First-principles data

When AlCrCd4O7 (P63/mmc, hexagonal) is calculated with r²SCAN, the computed k-mesh bandgap (can be wider than the actual bandgap, values under 0.1 eV given as 0) is 0.40 eV.
When Pt3Ge (Pm-3m, cubic) (lattice parameters set to Pt3Sn values) is calculated with SCAN, the DOS near EF (about ±0.2 eV) is 0.404 states/eV per atom and the Fermi velocity averaged over the Fermi surface is 3.242 10⁵ m/s.
We ran DFT-LDA on L10 PdPt ((001) plane strained biaxially by +0.75%) and found that its DOS near EF (about ±0.2 eV) is 1.901 states/eV per atom and its Fermi velocity averaged over the Fermi surface is 3.240 10⁵ m/s.
When K4CuAs2 (R-3m) is calculated with GGA-PBEsol, the formation energy from the elements is -0.3 eV/atom.